Computed values

Formula, Symmetry, Functional, Theoretical lowest direct band-gap energy E_dir [eV], expt.
Ga4AlSb5, #160, DFT-HSE06, 0.865, "Al0.2Ga0.8Sb (alloy, F-43m): band gap = 0.94 eV (300 K, cast ingot, p-type 8.6e17 to 2.8e18 cm-3, optical)"